{"formula": "monoclinic hafnium(IV) oxide", "case": "B_i defect, spin magnetic moments of 1 and 0 μB in charge states +2 and +1, respectively, metastable in charge state +1", "xc": "DD-r²SCAN", "remark": "one charge is never the lowest (negative U); the host also self-traps holes; such barriers missed their lab check, and real ones can be far lower", "classical barrier to hole trapping by the defect in charge state +1, from configuration-coordinate curves [eV]": 1.26, "Marcus hole-capture barrier, q = +1 [eV]": 1.18}
{"formula": "elemental silicon (Si)", "case": "Au_Si-Sb_Si associate, M_tot = 1 μ_B at q = +1, M_tot = 2 μ_B at q = 0", "xc": "hybrid DFT (HSE06)", "remark": "the spin is unsure; such barriers missed their lab check, and real ones can be far lower", "classical barrier to electron trapping by the defect in charge state +1, from configuration-coordinate curves [eV]": 1.24, "activation barrier for capture of an electron at charge +1, Marcus model [eV]": 1.12, "Marcus hole-capture barrier, q = 0 [eV]": 0.06}
{"formula": "alpha-Al2O3", "sg": "R-3c", "case": "Cr on Al's site, net spin 1 μB at charge +2 and 2 μB at charge +1", "xc": "HISS", "remark": "such barriers missed their lab check, and real ones can be far lower", "classical barrier to hole trapping by the defect in charge state +1, from configuration-coordinate curves [eV]": 0.21, "Marcus hole-capture barrier, q = +1 [eV]": 0.21}
{"formula": "quartz (silicon(IV) oxide)", "sg": "P3_221", "case": "Cu_Si defect, M_tot = 3 μ_B at q = 0, M_tot = 2 μ_B at q = -1", "xc": "DD-r²SCAN", "remark": "the carrier changes its orbital on the way; a real capture probably passes through an excited state; from an extrapolated curve; such barriers missed their lab check, and real ones can be far lower", "classical barrier to hole trapping by the defect in charge state -1, from configuration-coordinate curves [eV]": 1.01}
{"formula": "beta-trisilicon tetranitride", "case": "Pt_Si defect, M_tot = 0 μ_B at q = -2, M_tot = 1 μ_B at q = -3", "xc": "hybrid DFT (HSE06)", "remark": "the spin is unsure; such barriers missed their lab check, and real ones can be far lower", "classical barrier to electron trapping by the defect in charge state -2, from configuration-coordinate curves [eV]": 0.57, "activation barrier for capture of an electron at charge -2, Marcus model [eV]": 0.19, "Marcus hole-capture barrier, q = -3 [eV]": 1.36}
{"formula": "wurtzite ZnO", "sg": "P63mc", "case": "vacancy of O, net spin 0 μB at charge +2 and 1 μB at charge +1", "xc": "DFT (r2SCAN)", "remark": "one charge is never the lowest (negative U); such barriers missed their lab check, and real ones can be far lower", "classical barrier to hole trapping by the defect in charge state +1, from configuration-coordinate curves [eV]": 0.00}
{"formula": "monoclinic zirconium(IV) oxide", "sg": "P2_1/c", "case": "Ge_Zr defect, M_tot = 1 μ_B at q = -1, M_tot = 0 μ_B at q = -2", "xc": "hybrid DFT (HSE06)", "remark": "one charge is never the lowest (negative U); the host also self-traps holes; such barriers missed their lab check, and real ones can be far lower", "classical barrier to hole trapping by the defect in charge state -2, from configuration-coordinate curves [eV]": 1.44, "Marcus hole-capture barrier, q = -2 [eV]": 1.22}
{"formula": "wurtzite GaN", "sg": "P63mc", "case": "N on Ga's site, net spin 1 μB at charge +3 and 0 μB at charge +2", "xc": "DD-r²SCAN", "remark": "from an extrapolated curve; such barriers missed their lab check, and real ones can be far lower", "classical barrier to electron trapping by the defect in charge state +3, from configuration-coordinate curves [eV]": 2.43}